We ran HSE06 on Sb4Te3 (11-20) (space group R-3m, no. 166) (4.3 Å film) (remark: doubtful: it includes the strain energy of another functional's geometry) and found that its surface energy is 0.27 J/m2.
When the (10-10) surface plane of La-Pd-Ga compound LaPd2Ga (space group P6_3/mmc, no. 194) (7.6 Å film) is calculated with HSE06 (remark: doubtful: it includes the strain energy of another functional's geometry), the surface energy is 1.34 J/m2.
When the (001) surface plane of titanium arsenide (Ti2As) (space group Pnma, no. 62) (16.3 Å film) is calculated with optB88-vdW (remark: doubtful: it includes the strain energy of another functional's geometry), the surface energy is 1.89 J/m2.
We ran HSE06 on the (110) surface plane of Mn-Co-Pt-Ga compound MnCoPtGa (space group F-43m, no. 216) (4.2 Å film) (remark: doubtful: it includes the strain energy of another functional's geometry) and found that its surface energy is 1.57 J/m2.
When the (010) surface of ScCr2Te4 (space group C2/m) (9.9 Å film) is calculated with MACE-MPA-0 (machine-learned potential), the surface energy is 0.55 J/m2.
When the (11-20) surface of Mn2ZnC (space group R3m) (5.6 Å film) is calculated with MACE-MPA-0 (machine-learned potential), the surface energy is 2.09 J/m2.
We ran PBEsol on the (10-10) surface plane of rhenium trioxide (ReO3) (space group P6/mmm, no. 191) (6.2 Å film) and found that its surface energy is 0.97 J/m2.
We ran MS-PBEl on the (101) surface of Zr5Al3 (space group I4/mcm) (12.0 Å film) (remark: doubtful: it includes the strain energy of another functional's geometry) and found that its surface energy is 1.71 J/m2.
We ran PBEsol on the (100) surface plane of Sc-Ru-Al compound Sc2Ru3Al (space group Cmmm, no. 65) (8.7 Å film) and found that its surface energy is 2.21 J/m2.
We ran r2SCAN+SOC on the (001) surface plane of Ti-Pd-Zn compound Ti4Pd4Zn (space group I4/mmm, no. 139) (3.8 Å film) (remark: doubtful: it includes the strain energy of another functional's geometry) and found that its surface energy is 1.85 J/m2.
When the (110) surface plane of Y-Sc-Ag compound Y2ScAg (space group P4/mmm, no. 123) (7.4 Å film) is calculated with HSE06 (remark: doubtful: it includes the strain energy of another functional's geometry), the surface energy is 0.96 J/m2.
We ran r2SCAN+SOC on the (010) surface of InBiS2 (space group P21/m) (11.1 Å film) (remark: doubtful: it includes the strain energy of another functional's geometry) and found that its surface energy is 0.28 J/m2.
We ran PBEsol on the (10-10) surface plane of Hf-Au-Cu-Al compound Hf3Au2CuAl3 (space group P-62m, no. 189) (5.8 Å film) and found that its surface energy is 2.08 J/m2.
We ran PBEsol on the (101) surface plane of titanium rhodium antimonide (Ti5RhSb2) (space group I4/mcm, no. 140) (9.2 Å film) and found that its surface energy is 1.75 J/m2.
When the (100) surface of PbSn4Se5 (space group C2/m) (6.1 Å film) is calculated with r2SCAN (remark: doubtful: the cells may differ in a second way, such as a distortion that only some of them made, so their differences needn't come from the stated change), the surface energy is 0.31 J/m2.
We ran rVV10 on the (001) surface plane of Ru-Rh compound RuRh4 (space group I4/m, no. 87) (3.8 Å film) (remark: doubtful: it includes the strain energy of another functional's geometry) and found that its surface energy is 2.78 J/m2.
We ran r2SCAN+rVV10 on the (110) surface plane of Mo-Ni-Cu compound MoNiCu2 (space group P4mm, no. 99) (3.7 Å film) and found that its surface energy is 2.47 J/m2.
When the (001) surface plane of K-Au-Sn compound KAu3Sn3 (space group Pmmn, no. 59) (9.3 Å film) is calculated with r2SCAN+SOC, the surface energy is 0.52 J/m2.
When InAl2AsSb2 (010) (space group Imm2, no. 44) (6.5 Å film) is calculated with HISS (remark: doubtful: it includes the strain energy of another functional's geometry), the surface energy is 0.71 J/m2.
When the (100) surface plane of titanium vanadium oxide (TiVO4) (space group I4_1md, no. 109) (9.7 Å film) is calculated with MACE-MPA-0 (machine-learned potential), the surface energy is 0.42 J/m2.
We ran PBEsol on the (110) surface of HfAuCuZn (space group F-43m) (6.7 Å film) and found that its surface energy is 1.73 J/m2.
When Sr2SbBr (101) (space group I4_1/amd, no. 141) (5.8 Å film) is calculated with LDA, the surface energy is 0.51 J/m2.
We ran PET-OMat-S (machine-learned potential) on the (100) surface of Fe2NiAs (space group I4/mmm) (7.0 Å film) and found that its surface energy is 1.57 J/m2.
We ran r2SCAN on the (001) surface of MnB (space group Cmcm) (13.2 Å film) and found that its surface energy is 2.88 J/m2.